## Au2SnSb (R-3m, rhombohedral), (10-10) facet, 11.7 Å slab
HSE06 results
remark: doubtful
D(E) averaged from about 0.2 eV below to about 0.2 eV above EF: 0.326 states/eV per atom

## MgLaCu2Al (I-4m2), (100) surface, 8.3 Å film
HSE06 results
remark: doubtful
D(E) averaged from about 0.2 eV below to about 0.2 eV above EF: 0.649 states/eV per atom

## Pd5Au4Ag2 (P-1, triclinic), (100) facet, 14.3 Å slab
HSE06 results
D(E) averaged from about 0.2 eV below to about 0.2 eV above EF: 0.232 states/eV per atom

## WPd4 (I4/m, tetragonal), (001) facet, 9.6 Å slab
HISS+SOC results
D(E) averaged from about 0.2 eV below to about 0.2 eV above EF: 0.524 states/eV per atom

## Ag7Cu (Cmmm, orthorhombic), (100) facet, 19.4 Å slab
LDA results
D(E) averaged from about 0.2 eV below to about 0.2 eV above EF: 0.276 states/eV per atom

## Rh2Sn3 (P63/mmc, hexagonal), (11-20) facet, 6.3 Å slab
HSE06 results
D(E) averaged from about 0.2 eV below to about 0.2 eV above EF: 0.470 states/eV per atom

## Mg3In2Ga (Cmmm, orthorhombic), (010) facet, 13.6 Å slab
HSEsol results
remark: doubtful
D(E) averaged from about 0.2 eV below to about 0.2 eV above EF: 0.327 states/eV per atom

## EuRu2As2, slab model of the (101) surface, t ≈ 8 Å, outermost As atoms replaced with Sb
PBEsol results
D(E) averaged from about 0.2 eV below to about 0.2 eV above EF: 1.505 states/eV per atom
degree of spin polarisation around EF: 45.00 %
maximum local spin moment: 6.757 μ_B

## Ti3Zn2Ga (P4/mmm)
v2-sregTM results
D(E) averaged from about 0.2 eV below to about 0.2 eV above EF: 0.966 states/eV per atom

## zirconium monogermanide (ZrGe) (Cmcm, orthorhombic), (010) facet, 20.1 Å slab
HSEsol+SOC results
D(E) averaged from about 0.2 eV below to about 0.2 eV above EF: 0.417 states/eV per atom

## Pt5In (C2/m, monoclinic), (010) facet, 8.5 Å slab
PBEsol results
D(E) averaged from about 0.2 eV below to about 0.2 eV above EF: 1.242 states/eV per atom

## DyNiIn2 (Cmcm, orthorhombic), (001) facet, 3.7 Å slab
PBEsol results
D(E) averaged from about 0.2 eV below to about 0.2 eV above EF: 2.510 states/eV per atom
degree of spin polarisation around EF: -53.26 %
maximum local spin moment: 4.532 μ_B

## aluminum diboride (AlB2) (P6/mmm, hexagonal), (11-20) facet, 9.0 Å slab
PBEsol results
D(E) averaged from about 0.2 eV below to about 0.2 eV above EF: 0.208 states/eV per atom

## TiNb2 (I4/mmm, tetragonal), (101) facet, 12.4 Å slab
r2SCAN+SOC results
D(E) averaged from about 0.2 eV below to about 0.2 eV above EF: 1.157 states/eV per atom

## YbPdZn, slab model of the (001) surface, ~8 Å thick
HSE06 results
D(E) averaged from about 0.2 eV below to about 0.2 eV above EF: 0.389 states/eV per atom

## Si3C2Ge (Cm)
HSE06 results
D(E) averaged from about 0.2 eV below to about 0.2 eV above EF: 0.130 states/eV per atom

## Zr3CuAl3Si2 (P-62m), (10-10) surface, 17.4 Å film
optB88-vdW results
D(E) averaged from about 0.2 eV below to about 0.2 eV above EF: 0.511 states/eV per atom

## RuSnSe, slab model of the (010) surface, ≈9-Å-thick layer with the outermost Se substituted by S, indices in the ordered crystal's lattice basis
r2SCAN results
D(E) averaged from about 0.2 eV below to about 0.2 eV above EF: 0.569 states/eV per atom

## Ni3CuAl3 (R3m, rhombohedral), (11-20) facet, 5.3 Å slab
PBEsol results
D(E) averaged from about 0.2 eV below to about 0.2 eV above EF: 1.026 states/eV per atom
degree of spin polarisation around EF: -38.75 %
maximum local spin moment: 0.653 μ_B

## Mg2ScZn (P4mm, tetragonal), (110) facet, 17.8 Å slab
HSE06 results
D(E) averaged from about 0.2 eV below to about 0.2 eV above EF: 0.436 states/eV per atom

## MgZrPd2, slab model of the (110) surface, t ≈ 9 Å, outermost Mg atoms replaced with Zn
PBEsol results
remark: doubtful
D(E) averaged from about 0.2 eV below to about 0.2 eV above EF: 0.663 states/eV per atom

## Pd3Zn2Al2 (R-3m, rhombohedral)
r2SCAN results
D(E) averaged from about 0.2 eV below to about 0.2 eV above EF: 0.242 states/eV per atom

## YPd2Au8 (C2/m, monoclinic), (100) facet, 21.6 Å slab
r2SCAN+rVV10+SOC results
D(E) averaged from about 0.2 eV below to about 0.2 eV above EF: 0.375 states/eV per atom

## BaCu2Al, slab model of the (11-20) surface, ≈13-Å-thick layer with the outermost Ba substituted by Sr, indices in the ordered crystal's lattice basis
PBEsol results
remark: doubtful
D(E) averaged from about 0.2 eV below to about 0.2 eV above EF: 0.753 states/eV per atom

## MnIrCoAl (F-43m), (110) surface, 8.3 Å film
HSE06 results
D(E) averaged from about 0.2 eV below to about 0.2 eV above EF: 0.305 states/eV per atom
degree of spin polarisation around EF: 5.28 %
maximum local spin moment: 4.131 μ_B

## SrFeB (P4/nmm)
r2SCAN results
D(E) averaged from about 0.2 eV below to about 0.2 eV above EF: 0.499 states/eV per atom
degree of spin polarisation around EF: -52.78 %
maximum local spin moment: 1.055 μ_B

## hexagonal niobium disilicide, (0001) facet, 6.6 Å slab
PBEsol results
D(E) averaged from about 0.2 eV below to about 0.2 eV above EF: 0.893 states/eV per atom

## LaPdCd (P-62m, hexagonal), (10-10) facet, 19.8 Å slab
PBEsol results
D(E) averaged from about 0.2 eV below to about 0.2 eV above EF: 0.736 states/eV per atom

## BaLa2Co (P-3m1, trigonal), (11-20) facet, 10.1 Å slab
AM05 results
D(E) averaged from about 0.2 eV below to about 0.2 eV above EF: 1.207 states/eV per atom

## Sc2FeC2 (C2/m, monoclinic), (010) facet, 9.2 Å slab
PBEsol results
D(E) averaged from about 0.2 eV below to about 0.2 eV above EF: 0.606 states/eV per atom
degree of spin polarisation around EF: 19.17 %
maximum local spin moment: 0.597 μ_B

## SrIrCuZn (R3m, rhombohedral)
HSE06 results
D(E) averaged from about 0.2 eV below to about 0.2 eV above EF: 0.334 states/eV per atom
mean Fermi speed: 6.466 10⁵ m/s

## Fe4Co3 (I4/mmm, tetragonal)
optPBE-vdW results
D(E) averaged from about 0.2 eV below to about 0.2 eV above EF: 0.780 states/eV per atom
degree of spin polarisation around EF: -64.48 %
maximum local spin moment: 2.710 μ_B